{"formula": "AlB2-type YB2", "xc": "MACE-MPA-0 (machine-learned potential)", "formation energy [eV per atom]": -0.6}
{"formula": "Xe", "sg": "P63/mmc", "xc": "vdW-DF3-opt1", "volume [Å³ per atom]": 55}
{"formula": "NSe2O", "sg": "P-1", "xc": "HSE06+D3(BJ)", "calculated band gap [eV]": 1.7}
{"formula": "ordered Al0.5Ga0.5N", "sg": "Pmc21", "xc": "TM", "remark": "doubtful: it includes the strain energy of another functional's geometry", "energy of mixing from AlN and GaN in the P63mc structure [meV/atom]": 0.139}